First-principles data

According to TASK, H added to a Ga vacancy near the interface of amorphous Al2O3 on amorphous InGa3Zn2O8 (a-InGa3Zn2O8 side of interface 1, d = 2.2 Å) (remark: one site in one model; shallow levels aren't counted; the defect moves or rebonds away from this site) has a stable charge state at the VBM of amorphous InGa3Zn2O8 of 2 e and an equilibrium defect charge in the n-type limit, E_F = E_C of amorphous InGa3Zn2O8 of -2 e.